First-principles data

| formula | space group | system | functional | remark | result |
|---|---|---|---|---|---|
| Ca2AuCu3Ge4 | P-4m2 | neutral Au-on-Ge antisite (site 1 of 3), 30-atom cell | EV93 | - | density of states N(E) averaged over approximately EF ± 0.4 eV 0.389 states/eV per atom |
| Ru3Ni | P-6m2 | (11-20) surface, 5.3 Å film | PBEsol | - | theoretical bandgap 0.00 eV |
| SnGe | R-3m | - | r2SCAN | - | density of states N(E) averaged over approximately EF ± 0.4 eV 0.105 states/eV per atom |
| TlRbCsSb | Imm2 | (100)-oriented surface, slab thickness = 6.9 Å | r2SCAN | - | E_surf 0.29 J m⁻² |
| orthorhombic lanthanum orthotantalate | - | carbon dopant on an oxygen site (C_O) (site 3 of 4), 1 of 16 replaced | MACE-MPA-0+D3(BJ) (machine-learned potential) | - | substitution energy E_sub 8.24 eV |
| AlTa2Zr3C2 | P3m1 | (11-20)-oriented surface, slab thickness = 4.7 Å | r2SCAN+SOC | - | density of states N(E) averaged over approximately EF ± 0.2 eV 0.832 states/eV per atom |
| AuNi2Pt3 | P4/mmm | (110)-oriented surface, slab thickness = 5.8 Å | LDA | - | theoretical bandgap 0.00 eV |
| Sn2Ge3Si7 | Pm | gallium dopant on a germanium site (Ga_Ge) (site 2 of 3), 1 of 6 replaced | r2SCAN | - | a 5.704 angstrom; lattice parameter b 3.999 angstrom; c-axis length 12.06 angstrom; average bond length at the dopant site (4 nearest neighbors) 2.433 angstrom; change in average atomic volume 0.023 % |
| Pd2Y3 | R-3 | neutral native palladium interstitial (Pd_i), 30-atom supercell | r2SCAN | - | largest host-atom relaxation distance 0.162 angstrom |
| Ti2FeSi2 | C2/m | (010)-oriented surface, slab thickness = 7.5 Å | mBEEF | - | E_vac − EF 4.51 eV |
| RhScAs | P-62m | (10-10)-oriented surface, slab thickness = 22.7 Å | HSE06 | doubtful: it includes the strain energy of another functional's geometry | E_surf 1.67 J m⁻² |
| InTlBr3 | R3 | lead dopant on an indium site (Pb_In) (site 2 of 2), 1 of 6 replaced | HSE06 | - | theoretical largest Eg near the Fermi energy 0.694 eV; theoretical highest occupied to lowest unoccupied eigenvalue gap 0.000 eV |